| Crystal | Symmetry | System | Method | Remark | Result |
|---|---|---|---|---|---|
| Ta transport along the (11$\bar{2}$3)/[1$\bar{1}$00] symmetric tilt grain boundary in hexagonal close-packed Ru | - | - | RPBE | the same calculation in r2SCAN missed its lab check | segregation energy referenced to the solute's lowest-energy site in bulk Ru (negative values favor segregation) -0.80 eV |
| reaction RuCl2(CO)3* → RuCl(CO)3* + Cl* on Al-terminated RuAl(100) precovered with 1.9 CH3CH(CH2)CH3 per nm² | - | periodic surface cell of 1.07 square nanometres | rev-vdW-DF2 | this method missed its lab check on clean surfaces' barriers; it may split as it lands; no saddle was found on the path | barrier along the proposed path, relative to the adsorbed reactant 0.01 eV |
| diamond cubic Si | Fd-3m | vacancy of Si next to interstitial Li, charge +1, spin 1, about C3v symmetry, nucleus: Si with 4 Si at 2.35 to 2.39 Å, 6.68 Å from the atom with the most spin, mean of 3 alike | HSE06 | the isotropic part lacks core polarization | smallest-magnitude principal value of the ²⁹Si hyperfine tensor 1.94 MHz; middle principal silicon-29 HFC value by magnitude 2.19 MHz; largest-magnitude principal value of the ²⁹Si hyperfine tensor 5.52 MHz |
| loss of one H atom from adsorbed CH$_3$CH(CH$_3$)NCCH$_3$ to the surface, forming CH$_3$C(CH$_3$)NCCH$_3$* and H*, on Al-terminated Ni$_2$Al$_3$(10$\bar{1}$1) | - | - | rev-vdW-DF2 | not checked against measurements | Δ$_r$E for separately adsorbed species 0.39 eV |
| diamond(111):H at full coverage (one H per topmost C atom) | - | ordered monolayer of the alkene C12H7F17 (C-H* + R-CH=CH2 → C-CH2CH2R*, R = 1H,1H,2H,2H-perfluorodecyl), 3.65 × 10¹⁴ molecules/cm², 2 per cell | rev-vdW-DF2 | this kind of calculation missed its lab check; such tilts were far too large | average cant angle of the tails, measured from the surface normal 31.5 deg |
| polar orthorhombic HfO$_2$ (space group Pca2_1) with 6.25% of the cations replaced by Sc and 3.12% of the anions replaced by H | - | mechanically free, single Hf$_{30}$Sc$_2$O$_{62}$H$_2$ SQS, monodomain, long axis as 1, polarization as 3, sign of P taken from the fluorite reference | r2SCAN | not checked against measurements | e$_{33}$ -1.14 C/m2; e$_{31}$ -1.71 C/m2; e$_{32}$ -1.41 C/m2; e$_{15}$ -0.28 C/m2; e$_{24}$ 0.54 C/m2 |
| monoclinic HfO2 | P21/c | Sr on Hf's site next to interstitial Li, net spin 1 μB at charge 0 and 0 μB at charge -1, in a metastable form at charge -1 | HISS + one-dimensional multiphonon theory with HSE06 coupling | one charge is never the lowest (negative U); the host also self-traps holes; near or past the s-wave limit, so it only shows fast capture; such values missed their lab check badly, and real capture can be far faster | σ$_p$(T = 300 K) for direct multiphonon capture of a hole at a defect of charge -1 6.6e-14 cm² |
| gas-phase reaction Hf(CH3O)3Cp + Si(OH)(NH2)3 → Hf(OSi(NH2)3)(CH3O)2Cp + CH3OH | - | second reactant: a molecular model of a silanol on nitride; surface modeled: silicon nitride | ωB97M-V//ωB97X-D3(BJ) | not checked against measurements | reaction free energy ΔG at 100 °C and 1 bar -10.3 kJ/mol; reaction free energy ΔG at 200 °C and 1 bar -6.8 kJ/mol; reaction free energy ΔG at 300 °C and 1 bar -3.2 kJ/mol; reaction free energy ΔG at 400 °C and 1 bar 0.5 kJ/mol |